DFT-LDA predicts that TaMoSe4 in P-6m2 (remark: doubtful: it includes the strain energy of another functional's geometry) has a formation energy per atom of -0.76 eV atom⁻¹.